DFT results

Ga3As2Sb (Cmc21) / DFT-LDA / theoretical band gap: 0.00 eV
antifluorite Li<sub>2</sub>S (Fm-3m) / GW (G0W0@PBE) / theoretical band gap: 5.04 eV